Computed values

IrO2 [#136], Co substituting for Ir (Co_Ir) by optB86b-vdW on r2SCAN geometries => Co magnetic moment 0 Bohr magnetons